GGA-PBEsol gives TaNb$_{3}$N$_{4}$ in Imm2, orthorhombic (remark: without LO-TO splitting) a highest zone-center phonon frequency of 664 cm-1.

r²SCAN predicts that orthorhombic perovskite sodium metaantimonate(100) (5.5 Å thin film) has a mean distance to the nearest neighbour of 1.995 Å, a distance between the film's outermost nuclei of 4.968 Å and a shortest distance between two atoms of 1.857 Å.

GGA-PBE gives the (110) surface of AgGaTe2 in I-42d (4.4 Å film) (remark: doubtful: it includes the strain energy of another functional's geometry) a surface energy of 0.18 J/m2.

HSE06@PBE gives SnSiO$_{4}$ in Cmmm, orthorhombic a calculated band gap of 3.66 eV.

GGA-PBE predicts that Pb substituting for In in InAlAs2 in R3m (under -1.2% of biaxial strain in the (0001) plane ({111} on the underlying cubic axes), 1 in 7) has a lattice constant a of 4.156 Å, a lattice constant c of 21.05 Å, a mean distance from the doped site to its 4 nearest neighbours of 2.764 Å and a change in volume per atom of 1.351 %.

GGA-PBE predicts that a substitutional Mo impurity ($\mathrm{Mo_{Ni}}$) in fcc nickel (1-in-27 replacement) has a density of states within about 0.4 eV of the Fermi level of 1.496 states/eV per atom, a spin polarisation near the Fermi level of -50.57 %, a net spin moment of the cell of 12.09 μB and a largest spin moment on one atom of 0.621 μB.

GGA-PBE gives Sn$_{3}$SiC$_{4}$ in P-43m, cubic a volume of 14.7 Å³/atom.

MACE-MPA-0 (machine-learned potential) predicts that Ag3Ir in Pm-3m has a formation energy of 0.38 eV/atom.

GGA-PBEsol gives the (100) surface of Mg2Hg in Pnma (6.1 Å film) a mean distance to the nearest neighbour of 2.853 Å, a distance between the film's outermost nuclei of 4.473 Å and a shortest distance between two atoms of 2.813 Å.

rigid-ion Morse (force field) predicts that Mg$_{2}$Sn$_{2}$SiGeO$_{10}$ in Cm, monoclinic has a volume of 11.6 Å³/atom.

PET-MAD-S 1.6 (machine-learned potential) predicts that YSc4GaN6 in Cmmm has a volume of 11.7 Å³/atom.

GGA-PBE predicts that a slab model of the (111) surface of CoSi$_{2}$ (cobalt disilicide) (ca. 9 Å thick, outermost silicon exchanged for titanium) has a work function of 2.57 eV.

GGA-PBEsol predicts that ScGaAl$_{2}$P$_{4}$ in Pm, monoclinic has a hole mass (harmonic mean over directions) of 0.762 m_e.

SevenNet-0 (machine-learned potential) predicts that the (11-20) surface of WMoN2 in P3m1 (4.4 Å film) has a surface energy of 1.17 J/m2.

GGA-PBE predicts that a neutral Zn-on-Ge antisite in ilmenite-type ZnGeO3 in R-3 (40-atom cell) has a mean outward shift of the defect site's first shell of neighbours of 0.106 Å and a largest shift of a host atom of 0.154 Å.

GGA-PBEsol gives Ti$_{2}$SO in Imm2, orthorhombic a lowest optical phonon at the zone centre (negative if imaginary) of 205.4 cm⁻¹.

r²SCAN predicts that ZrHfSi$_{2}$(010) in P2$_{1}$/m, monoclinic (3.8 Å thin film) has a density of states within about 0.2 eV of the Fermi level of 0.490 states/eV per atom.

HSE06@PBE predicts that a N-on-O substitution ($\mathrm{N_{O}}$) in α-quartz germanium oxide (x_N = 16.7%) has a calculated gap between filled and empty levels of 2.795 eV, a net spin moment of the cell of 1 μB and a largest spin moment on one atom of 0.310 μB.

DFT-LDA gives Si$_{6}$CN$_{7}$ in P3, trigonal (long dopant–dopant distance) (remark: doubtful: the moment doesn't fit the electron count, so bands are partly filled on this k-mesh) a net spin moment of the cell of 1.5 μB and a largest spin moment on one atom of 0.519 μB.

Experiment gives the (110) surface of GaAs (F-43m) a surface energy of 0.86 J/m² (zinc-blende, (110) face). rSCAN gives cubic gallium monoarsenide(110) (22.4 Å thin film) (remark: doubtful: it includes the strain energy of another functional's geometry) a surface energy of 0.71 J/m2.

GGA-PBEsol gives the (10-10) surface plane of MnSe (manganese monoselenide) in P6$_{3}$/mmc, hexagonal (6.5 Å thin film) (remark: not the ground state) a net magnetic moment of 2.01 μB/atom.

DFT-LDA gives N substituting for O (4-fold site) in Ba2SrSn3O9 in P-3m1 (1 in 18) (remark: doubtful) a calculated widest gap near the Fermi level of 0.410 eV.

GGA-PBEsol predicts that a neutral Ta vacancy (site 3 of 3) in TiTa3Nb2N6 in Pm (24-atom cell, from the pure elements) has a formation energy of 1.86 eV.

GGA-PBEsol predicts that HfSnO$_{4}$(010) in P2$_{1}$/c, monoclinic (9.6 Å thin film) has an ionization energy of 7.86 eV.

GGA-PBEsol gives a nanosheet of skippenite (Bi$_{2}$Se$_{2}$Te) (1 layer thick) an ionization energy of 5.73 eV.

PBE+D3(BJ) predicts that a nanosheet of BiSbTe$_{3}$ in P2$_{1}$/m, monoclinic (1 layer thick) has an electron affinity of 4.24 eV.

GGA-PBE gives a (100) film of PdSi (about 11 Å thick, with Al for the outermost Si) a work function of 4.23 eV.

GGA-PBE gives Mg$_{6}$AlB$_{3}$S$_{12}$ in Pm, monoclinic a mean distance from B to its 3 nearest neighbours of 1.842 Å and a mean distance from Al to its 3 nearest neighbours of 2.221 Å.

PET-OMat-S (machine-learned potential) gives the (11-20) surface of RhCo in P-6m2 (5.3 Å film) a surface energy of 2.39 J/m2.

GGA-PBE gives Zn substituting for B in BAlSb2 in P-4m2 (25% Zn) a lattice constant a of 4.131 Å, a lattice constant c of 5.940 Å, a mean distance from the doped site to its 4 nearest neighbours of 2.586 Å and a change in volume per atom of 5.327 %.

GGA-PBEsol predicts that a W-on-Ti substitution ($\mathrm{W_{Ti}}$) in TiCo$_{2}$NiSi$_{5}$ in Imm2, orthorhombic (1-in-4 replacement) has a density of states within about 0.4 eV of the Fermi level of 0.348 states/eV per atom.

GGA-PBEsol gives MgZrN$_{2}$(11-20) in R-3m, rhombohedral (8.0 Å thin film) an electron affinity of 2.77 eV.